First-principles data

Task: estimate the TASK result for interstitially incorporated H close to where an amorphous Al2O3 film meets a single layer of MoS2 (5.7 Å into the amorphous Al2O3 from interface 2, bonded to 1 O at charge +1, bonded to 2 Al at charge -1) (remark: one site in one model; one charge is only metastable; the same calculation in HSE06 missed its lab check).
Answer: CTL (0/-1) referenced to the VBM of single-layer MoS2 -0.18 eV